Simulation summary

Q: What does phonons at Γ and the response to a field (r2SCAN+rVV10) give for ZnAlPS (R3m)?
A: The DC dielectric constant specified in the AMSET settings is 9.1 and the effective energy of the polar optical phonons is 47 meV.

Task: estimate the r2SCAN+DMFT at 600 K with a fixed double counting, paramagnetic, with an assumed rate for phonons result for MnPt6Cu (Fm-3m) (remark: with mostly assumed scattering).
Answer: DMFT-calculated specific electrical resistance at 600 K 26 uOhm cm and S (DMFT, 600 K) 12.9 μV/K

Q: What does r2SCAN give for Sc3Hf2N4 (C2/m)?
A: The ΔE_f is -1.90 eV atom⁻¹.

Q: What does r2SCAN give for Hg4GeS6 (Cc)?
A: The magnetization M is 0.00 Bohr magnetons per atom.

Q: What does r2SCAN+rVV10 give for Ag3Hg2In3Te8 (P-4)?
A: The κ_lat along the a axis at 300 K from the phonon Boltzmann equation in r2SCAN is 0.74 W m-1 K-1, the component of the lattice thermal conductivity tensor along b at 300 K (DFT-r2SCAN, BTE) is 0.74 W m-1 K-1, the lattice thermal conductivity along [001] at 300 K obtained by solving the BTE with r2SCAN force constants is 0.56 W m-1 K-1, the thermal-conductivity-weighted median phonon mean free path at 300 K from r2SCAN BTE calculations is 25.8 nm, the directionally averaged lattice thermal conductivity κ_l at 300 K for a monoisotopic composition (Peierls–Boltzmann equation, r2SCAN) is 0.68 W m-1 K-1 and the 4-phonon to total scattering rate ratio for heat-carrying modes (phonon BTE, r2SCAN, 300 K) is 33.9 %.

Task: estimate the r2SCAN result for Sc3Te4 (I-43d) (remark: the magnetic order is undecided).
Answer: largest atomic magnetic moment 0.15 μB, magnetic polarization J 0.04 T, absolute value of the spin polarization at E_F 38 % and energetic preference for ferromagnetism over the lowest-lying alternative ordering 2 meV per magnetic atom

Task: estimate the r2SCAN result for Sc6MgIr5 (Immm).
Answer: ΔE_f -0.96 eV atom⁻¹

Task: estimate the r2SCAN+rVV10 result for strontium hexahydroxozincate (P21/c).
Answer: modulus of rigidity (G) 35 GPa and elastic modulus (E) 89 GPa